[optPBE-vdW] Ta4AlC3 [P63/mmc]: DOS near E_F (about ±0.4 eV) = 0.313 states/eV per atom